Ba₉P₄Br₆ (C2/m, no. 12) by r²SCAN => bulk modulus K 22 GPa
Ba₂ZnI₄F₂ (P4̄m2, no. 115) by r²SCAN => bulk modulus K 13 GPa
mercuric bromoiodide (HgIBr) (Cmc2₁, no. 36) by r2SCAN+rVV10 => bulk modulus K 12 GPa
Pd₃Te₂ (Cmcm, no. 63) by r²SCAN => bulk modulus K 115 GPa